Computed values

| formula | space group | case | functional | remark | surface energy σ [J/m^2] |
|---|---|---|---|---|---|
| terbium oxytelluride | I4/mmm | (101) facet, 3.7 Å thick | HSE06 | doubtful: it includes the strain energy of another functional's geometry | 0.7 |
| Pt3Pd2Zn4 | P-3m1 | (11-20) facet, 8.5 Å thick | r2SCAN | - | 1.5 |
| CaZnPH | R-3m | (11-20) surface, 8.0 Å film | r2SCAN | - | 0.8 |
| La6GeTe3S2 | C2/m | (010) surface, 12.9 Å film | LDA | doubtful: it includes the strain energy of another functional's geometry | 0.9 |
| Ca3Ir2B | C2/c | (100) facet, 13.4 Å thick | PBEsol | - | 1.2 |
| Y2Pd2Ga | P4/mbm | (100) facet, 11.2 Å thick | HISS | doubtful: it includes the strain energy of another functional's geometry | 1.4 |
| Ga5N2As2Sb | R3m | (11-20) surface, 7.4 Å film | r2SCAN+D3(BJ) | - | 0.1 |
| NbWMo3 | I4mm | (100) surface, 9.5 Å film | r2SCAN+SOC | doubtful: it includes the strain energy of another functional's geometry | 3.6 |
| LaRhGa | P4/nmm | (100) facet, 4.3 Å thick | r2SCAN+D3(BJ)+SOC | - | 1.3 |
| HfNi4P2 | P42/mnm | (001) facet, 3.5 Å thick | r2SCAN+rVV10 | - | 2.3 |
| TiMo3 | Cmmm | (010) facet, 4.5 Å thick | r2SCAN+SOC | - | 2.7 |
| HfVGa | P4/nmm | (100) facet, 3.7 Å thick | r2SCAN | - | 2.3 |
| Ni2CuIn2 | P3m1 | (11-20) facet, 6.3 Å thick | PBEsol | - | 1.2 |
| rhombohedral Ni3Se2 | R32 | (0001) surface, 14.2 Å film | HSE06 | doubtful: it includes the strain energy of another functional's geometry | 1.3 |
| Mg4Ag3 | I4/mmm | (100) facet, 5.0 Å thick | r2SCAN | - | 1.1 |
| NaAlSe2 | C2/m | (001) surface, 16.9 Å film | optB88-vdW | doubtful: it includes the strain energy of another functional's geometry | 0.5 |